First-principles data

Crystal & Symmetry & System & Functional & Result \\
\hline
1T-stannic selenide & - & +1.5% uniaxial deformation along [1-100] & PBE+D3(BJ) & energy relative to the unstrained cell 1.549 meV/atom; uniaxial stress, positive in tension 1.279 GPa \\
CuIn₂GeO₆ & #187 & - & r2SCAN & largest spin moment on one atom 0.744 μB \\